## Si, nearest-neighbor C_Si–N_i pair, charge -1, Cs symmetry, local vibrational mode: the 3rd highest of 5
DFT-r2SCAN results
ν_harm(¹⁵N) − ν_harm(¹⁴N) for isotopic substitution of the defect N: -2.4 cm-1
change in harmonic wavenumber when the defect's carbon-12 atom is replaced by carbon-13: -4.7 cm-1

## 4H-SiC [P63mc], interstitial H, 4H polytype, charge -1, C3v symmetry, local vibrational mode: the highest of 2
DFT-r2SCAN results
H→D isotope shift of the defect's harmonic vibrational frequency: -397.0 cm-1
ratio of harmonic wavenumbers before and after replacing the H atom in the defect with deuterium: 1.362